r2SCAN meta-GGA gives N substituting for O (site 3 of 6) in VZnSc₂O₆ (P1) (substituted fraction x = 1/18) a ΔE_sub of 3.61 eV.
r2SCAN-L gives Cu substituting for Co in rubidium cobalt trifluoride (P4/mmm) (substituted fraction x = 1/6) (remark: doubtful: it includes the strain energy of another functional's geometry) a ΔE_sub of -0.16 eV.
GAM predicts that Co substituting for Ge (site 1 of 2) in germanium(IV) sulfide (Fdd2) (substituted fraction x = 1/12) (remark: doubtful: it includes the strain energy of another functional's geometry) has a ΔE_sub of 2.68 eV.
PET-OMAD-S (machine-learned potential) gives Cd substituting for Pd in CuNi₂PdSc₄ (R3̄m) (substituted fraction x = 1/4) a ΔE_sub of 1.48 eV.
r2SCAN meta-GGA gives Ca substituting for In in zinc-blende indium(III) antimonide (F4̄3m) (substituted fraction x = 1/16) a ΔE_sub of -0.29 eV.
rev-vdW-DF2 predicts that Mg substituting for Ca in CaScS2 (R-3m) (1 in 7) (remark: doubtful: it includes the strain energy of another functional's geometry) has a ΔE_sub of 1.96 eV.
HSE06 hybrid DFT predicts that Ti substituting for Ta in AlCoIrTa (P4mm) (substituted fraction x = 1/8) has a ΔE_sub of -0.28 eV.
DFT (PBEsol) gives Mo substituting for Si in Fe5Si3 (P63/mcm) (1 in 12) a ΔE_sub of 2.78 eV.
HSE06 hybrid DFT gives Al substituting for As (next to 3 Pd and 6 Y) in YPdAs (P31m) (1 in 9) (remark: doubtful: it includes the strain energy of another functional's geometry) a ΔE_sub of 2.73 eV.
DFT (PBEsol) predicts that Ga substituting for Sn in Zr6AuSn (Pm-3) (1 in 4) has a ΔE_sub of 0.29 eV.
HSE06 hybrid DFT predicts that Pb substituting for Si (next to 3 Ge and 1 Sn) in Sn5Ge4Si3 (P3m1) (1 in 9) (remark: doubtful: it includes the strain energy of another functional's geometry) has a ΔE_sub of -0.12 eV.
PET-OMAD-S (machine-learned potential) gives B substituting for Si (site 2 of 2) in SnSiGe₂ (P4̄m2) (substituted fraction x = 1/6) a ΔE_sub of 0.98 eV.
DFT (PBEsol) gives Ge substituting for Si in wurtz-stannite FeCu₂SiS₄ (substituted fraction x = 1/4) a ΔE_sub of 0.78 eV.
HSE06 hybrid DFT gives Si substituting for vanadium in A15 V₃Ge (substituted fraction x = 1/24) a ΔE_sub of -0.27 eV.
r2SCAN meta-GGA predicts that Sn substituting for As (next to 4 Al) in Al₃InAs₂Sb₂ (P3m1) (substituted fraction x = 1/8) has a ΔE_sub of 1.74 eV.
SCAN+rVV10 predicts that Cd substituting for Au (site 1 of 2) in InAu₄Sb (P2/c) (substituted fraction x = 1/16) (remark: doubtful: it includes the strain energy of another functional's geometry) has a ΔE_sub of -0.14 eV.
PET-OMat-S+D3(BJ) (machine-learned potential) gives Ca substituting for Mg (site 3 of 3) in Mg3Zn5O8 (R3m) (1 in 9) a ΔE_sub of -0.01 eV.
DFT (PBEsol) predicts that V substituting for Zr in AlB2-type ZrB2 (P6/mmm) (1 in 8) has a ΔE_sub of 1.71 eV.
r2SCAN+SOC predicts that Cd substituting for Al in AlY₄S₃ (Cmmm) (substituted fraction x = 1/4) (remark: doubtful: it includes the strain energy of another functional's geometry) has a ΔE_sub of 0.36 eV.
r2SCAN+SOC gives Tl substituting for In (site 1 of 2) in In₂Cu₂Ni₂TiHf (P4̄m2) (substituted fraction x = 1/8) (remark: doubtful: it includes the strain energy of another functional's geometry) a ΔE_sub of 0.88 eV.
r2SCAN meta-GGA gives Cr substituting for Nb in A15 niobium stannide (Pm3̄n) (substituted fraction x = 1/24) (remark: doubtful: it includes the strain energy of another functional's geometry) a ΔE_sub of 0.73 eV.
DFT (PBEsol) predicts that P substituting for S (site 2 of 3) in K₃HWOS₄ (Pmn2₁) (substituted fraction x = 1/16) has a ΔE_sub of 2.90 eV.
HSE06 hybrid DFT gives Cl substituting for Ge in cubic antiperovskite Ca₃GeO (substituted fraction x = 1/8) (remark: doubtful: differences from other cells or methods may come from unequal k-meshes, smearings or other settings) a ΔE_sub of 1.79 eV.
DFT (PBEsol) gives Se substituting for As in Sc₂PAs (P4/mmm) (substituted fraction x = 1/8) a ΔE_sub of -1.15 eV.
SCAN+rVV10 gives In substituting for Si (next to 4 Nb, 9 Si and 1 Ti) in Nb₂TiSi₆ (C222) (substituted fraction x = 1/24) (remark: doubtful: it includes the strain energy of another functional's geometry) a ΔE_sub of 1.67 eV.
HSE06 hybrid DFT gives Cu substituting for Mn in TiMnAl2 (P4/mmm) (1 in 8) (remark: doubtful: the cells may be in different spin or electronic states, so their differences needn't come from the stated change) a ΔE_sub of -0.05 eV.
r2SCAN meta-GGA predicts that Mn substituting for Ta in Zn₃Ta (P4/mmm) (substituted fraction x = 1/8) (remark: doubtful: it includes the strain energy of another functional's geometry) has a ΔE_sub of 0.24 eV.
HSE06 hybrid DFT predicts that Co substituting for Ni in NbNi2Si2 (I4/mmm) (1 in 10) (remark: doubtful) has a ΔE_sub of 0.21 eV.
HSE06 hybrid DFT predicts that S substituting for Te in AuCu2GeTe4 (I-42m) (1 in 16) (remark: doubtful: it includes the strain energy of another functional's geometry) has a ΔE_sub of -0.03 eV.
PET-OMat-S (machine-learned potential) predicts that Al substituting for Zn in LaIrZn (P31m) (1 in 9) has a ΔE_sub of -0.75 eV.
r2SCAN meta-GGA predicts that Bi substituting for Sn (site 1 of 3) in Sn₄ZnCu₃Sr₂ (C222) (substituted fraction x = 1/12) has a ΔE_sub of 0.28 eV.
HSE06 hybrid DFT predicts that Cd substituting for Ga in Ga₂Se₂Te (I4₁md) (substituted fraction x = 1/12) (remark: doubtful: it includes the strain energy of another functional's geometry) has a ΔE_sub of 1.37 eV.